DFT results

Compound  Theory  Remark  E_form (ref. HF(g), SiH4(g), H2(g)) [eV]
surface-bound SiF on silicon-terminated CoSi2(111)  optB88-vdW//rev-vdW-DF2  the same calculation in rev-vdW-DF2 missed its lab check  -1.56